{"compound": "reaction Rh(EtCp)* + O* → Rh* + cyclo[C(CH2CH3)(O)CHCHCHCH]* on Rh(211)", "method": "rev-vdW-DF2", "remark": "the saddle is only one stage's, and another may be higher; DFT didn't follow the whole path", "breaking Rh-C bond distance at the TS [Å]": 2.40, "C···O distance in the TS geometry (bond making) [Å]": 1.44, "ν‡ (magnitude of the imaginary frequency, fixed slab) [cm^-1]": 60, "Bader charge on the adsorbate in the transition state (net) [e]": -0.64, "ZPE difference between transition state and initial state [eV]": -0.05}
{"compound": "the reaction Rh(CH2CHCH2)2(CH2CHCH)* → Rh(CH2CHCH2)2* + CH2CHCH* on Si-terminated MnP-type RhSi(011) (axes b < a < c)", "method": "rev-vdW-DF2", "remark": "the saddle has no imaginary mode on a rigid slab; the barrier may be too low, as DFT didn't follow the whole path", "breaking Rh-C bond distance at the TS [Å]": 3.07, "Bader charge on the adsorbate in the transition state (net) [e]": -1.93, "ZPE difference between transition state and initial state [eV]": 0.01}
{"compound": "Rh(CH₃CH(CH₂)CH₃)(CO)₂* + H* → Rh(CO)₂* + CH₃CH(CH₃)CH₃* on the Al/Rh-terminated RhAl(110) surface", "method": "rev-vdW-DF2", "breaking Rh-C bond distance at the TS [Å]": 2.21, "C···H distance in the TS geometry (bond making) [Å]": 2.00, "ν‡ (magnitude of the imaginary frequency, fixed slab) [cm^-1]": 189, "Bader charge on the adsorbate in the transition state (net) [e]": -0.94, "ZPE difference between transition state and initial state [eV]": 0.03}